Simulation summary

formula, functional, energy at the lower step edge relative to the terrace [eV]
isolated Fe adatom at a close-packed step edge of Ni(100), r2SCAN+rVV10, -0.372